Zr₃Pd₅ (#123), (110) surface, t_film = 7.3 Å; HSE; work function 3.96 eV
MgLaRu (#189), (101̄0) surface, t_film = 18.8 Å; GGA-PBEsol; work function 2.89 eV
Li2PtO3 (C2/m), (010) surface, 13.5 Å film; r²SCAN; work function 5.29 eV
Ti₄NiGaN₂ (#187), (112̄0) surface, t_film = 4.4 Å; HSE; work function 3.46 eV
La4RuIr (Cmmm), (100) surface, 9.4 Å film; HISS+SOC; work function 2.56 eV
Ti₂Al₃, slab cut parallel to the (100) plane, around 8 Å thick, {110} surface in the parent cubic setting, substitutional Mg on the outermost Al sites; DFT-LDA; work function 3.07 eV
Ag₃Sn (#194), (101̄0) surface, t_film = 10.3 Å; r²SCAN; work function 4.33 eV
Ta₅Nb₂, slab cut parallel to the (101) plane, thickness ≈ 10 Å, indexed as {710} in the underlying cubic cell; SOGGA; work function 3.76 eV